Formula & Case & Theory & Remark & Result \\
\hline
a regular Si-O bond near the interface of SiO2 on relaxed Si0.25Ge0.75(001) & 2.1 Å into the amorphous SiO2 from interface 1, total charge 0, reaction: among the atoms of Si-O + H2, a step that breaks Si-O and H-H and forms Si-H and O-H & r²SCAN & one path at one site in one model; a more direct path may be much lower; not checked against measurements & E_TS relative to neutral site + H2(g) 3.07 eV \\
O vacancy in the near-interface region of La-doped HfO2/SiO2 on Si(001) & 4.8 Å into the amorphous HfO2 from interface 2, the first interface of SiO2 with HfO2, total charge 0, reaction: the O vacancy + H2 → 2 H on its cations & HISS & one path at one site in one model; not checked against measurements & E_TS relative to neutral site + H2(g) 0.31 eV; final-state energy relative to the isolated neutral site and gas-phase H2 -2.24 eV \\
near-interface V_O, SiO2 on the polar faces of Al0.25Ga0.75N & 5.9 Å into the amorphous SiO2 from interface 1, the metal face, (0001), of Al0.25Ga0.75N against SiO2, total charge 0, reaction: among the atoms of Si-Si + H2, a step that breaks H-H and forms Si-H and Si-H & r²SCAN+rVV10 & one path at one site in one model; a more direct path may be much lower; may include a change elsewhere in the stack; not checked against measurements & E_TS relative to neutral site + H2(g) 1.65 eV \\